Simulation summary

Calculations on GdPo in P-6m2 with r2SCAN+rVV10 yield an average QTAIM atomic volume of Gd of 23.2 Å^3 and an average QTAIM atomic volume of Po of 41.1 Å^3.